Calculated properties

r2SCAN + spin-orbit coupling run on NpPb₂CsO₆ (space group R3) finished: valence spin splitting = 180 meV, conduction spin splitting = 45 meV
r2SCAN + spin-orbit coupling run on Tl₂KRb₃Cl₆ (space group C2/m) finished: valence spin splitting = 0.00 meV, valence spin splitting coefficient α = 0.00 eV Å, conduction spin splitting = 0.00 meV, conduction spin splitting coefficient α = 0.00 eV Å
r2SCAN + spin-orbit coupling run on Ba₄AsH₅ (space group C2/m) finished: valence spin splitting = 0.00 meV, valence spin splitting coefficient α = 0.00 eV Å, conduction spin splitting = 0.00 meV, conduction spin splitting coefficient α = 0.00 eV Å
r2SCAN + spin-orbit coupling run on tetragonal strontium magnesium tungstate finished: valence spin splitting = 0.00 meV, valence spin splitting coefficient α = 0.00 eV Å, conduction spin splitting = 0.00 meV, conduction spin splitting coefficient α = 0.00 eV Å
r2SCAN + spin-orbit coupling run on C24H38Cu4I6N4O4 (space group P-1) finished: valence spin splitting = 0.00 meV, valence spin splitting coefficient α = 0.00 eV Å, conduction spin splitting = 0.00 meV, conduction spin splitting coefficient α = 0.00 eV Å
r2SCAN + spin-orbit coupling run on Li4Ca3Si2N6 (space group C2/m) finished: valence spin splitting = 0.00 meV, valence spin splitting coefficient α = 0.00 eV Å, conduction spin splitting = 0.00 meV, conduction spin splitting coefficient α = 0.00 eV Å
r2SCAN + spin-orbit coupling run on Cs2TlYF6 (space group Fm-3m) finished: valence spin splitting = 0.00 meV, valence spin splitting coefficient α = 0.00 eV Å, conduction spin splitting = 0.00 meV, conduction spin splitting coefficient α = 0.00 eV Å
r2SCAN + spin-orbit coupling run on Cd₂PbF₆ (space group C2/m) finished: valence spin splitting = 0.00 meV, valence spin splitting coefficient α = 0.00 eV Å, conduction spin splitting = 0.00 meV, conduction spin splitting coefficient α = 0.00 eV Å
r2SCAN + spin-orbit coupling run on AcLa₂K₃S₆ (space group C2/m) finished: valence spin splitting = 0.00 meV, valence spin splitting coefficient α = 0.00 eV Å, conduction spin splitting = 0.00 meV, conduction spin splitting coefficient α = 0.00 eV Å
r2SCAN + spin-orbit coupling run on Rb2PbCeO4 (space group P2/m) finished: valence spin splitting = 0.00 meV, valence spin splitting coefficient α = 0.00 eV Å, conduction spin splitting = 0.00 meV, conduction spin splitting coefficient α = 0.00 eV Å
r2SCAN + spin-orbit coupling run on Ag₁₀Si₄O₁₃ (space group P1̄) finished: valence spin splitting = 0.00 meV, valence spin splitting coefficient α = 0.00 eV Å, conduction spin splitting = 0.00 meV, conduction spin splitting coefficient α = 0.00 eV Å
r2SCAN + spin-orbit coupling run on C₁₂H₁₅NO₅S (space group P2₁) finished: valence spin splitting = 0.00 meV, conduction spin splitting = 0.00 meV
r2SCAN + spin-orbit coupling run on PtPTe (space group Pbcn) finished: valence spin splitting = 0.00 meV, valence spin splitting coefficient α = 0.00 eV Å, conduction spin splitting = 0.00 meV, conduction spin splitting coefficient α = 0.00 eV Å
r2SCAN + spin-orbit coupling run on CsSb2F7 (space group C2/c) finished: valence spin splitting = 0.00 meV, valence spin splitting coefficient α = 0.00 eV Å, conduction spin splitting = 0.00 meV, conduction spin splitting coefficient α = 0.00 eV Å
r2SCAN + spin-orbit coupling run on MgPoB₂O₆ (space group R3̄) finished: valence spin splitting = 0.00 meV, valence spin splitting coefficient α = 0.00 eV Å, conduction spin splitting = 0.00 meV, conduction spin splitting coefficient α = 0.00 eV Å
r2SCAN + spin-orbit coupling run on C6H4Br2O (space group P21/c) finished: valence spin splitting = 0.00 meV, valence spin splitting coefficient α = 0.00 eV Å, conduction spin splitting = 0.00 meV, conduction spin splitting coefficient α = 0.00 eV Å
r2SCAN + spin-orbit coupling run on BaLi₂CsCl₅ (space group P4/mmm) finished: valence spin splitting = 0.00 meV, valence spin splitting coefficient α = 0.00 eV Å, conduction spin splitting = 0.00 meV, conduction spin splitting coefficient α = 0.00 eV Å
r2SCAN + spin-orbit coupling run on RuU₃Na₄N₈ (space group R3̄m) finished: valence spin splitting = 0.00 meV, valence spin splitting coefficient α = 0.00 eV Å, conduction spin splitting = 0.00 meV, conduction spin splitting coefficient α = 0.00 eV Å
r2SCAN + spin-orbit coupling run on C10H10BrO5P (space group P-1) finished: valence spin splitting = 0.00 meV, valence spin splitting coefficient α = 0.00 eV Å, conduction spin splitting = 0.00 meV, conduction spin splitting coefficient α = 0.00 eV Å
r2SCAN + spin-orbit coupling run on Mg14CdZnO16 (space group P4/mmm) finished: valence spin splitting = 0.00 meV, valence spin splitting coefficient α = 0.00 eV Å, conduction spin splitting = 0.00 meV, conduction spin splitting coefficient α = 0.00 eV Å
r2SCAN + spin-orbit coupling run on V₃O₁₀As (space group P4̄m2) finished: valence spin splitting = 0.00 meV, conduction spin splitting = 0.00 meV
r2SCAN + spin-orbit coupling run on NaKSe₃ (space group Cmc2₁) finished: valence spin splitting = 12 meV, conduction spin splitting = 0.00 meV, conduction spin splitting coefficient α = 0.06 eV Å
r2SCAN + spin-orbit coupling run on Y₂Tl₃SbSe₆ (space group C2/m) finished: valence spin splitting = 0.00 meV, valence spin splitting coefficient α = 0.00 eV Å, conduction spin splitting = 0.00 meV, conduction spin splitting coefficient α = 0.00 eV Å
r2SCAN + spin-orbit coupling run on RbZn4SbO7 (space group P63mc) finished: valence spin splitting = 5 meV, conduction spin splitting = 0.00 meV